Computed values

| Crystal | Symmetry | Case | Theory | Vibrational energy ħω of S in the fixed host (lowest of three modes) [meV] | Vibrational energy ħω of S in the fixed host (middle of three modes) [meV] | Vibrational energy ħω of S in the fixed host (highest of three modes) [meV] |
|---|---|---|---|---|---|---|
| NiSi | No. 62 | S diffusing interstitially, resting configuration: S on an Ni site, Ni pushed out, highest-energy saddle for in-plane (100) diffusion, S bonded to 4 Si and 3 Ni, Ni atoms shifted from lattice positions | r²SCAN | 37 | 43 | 50 |